DFT results

compound, space group, theory, "resistivity × MFP, worst axis [×10⁻¹⁶ Ω m²]", spin polarisation of the current [%]
B₂Fe₃Ni₃, P2₁, r2SCAN, 20.3, 64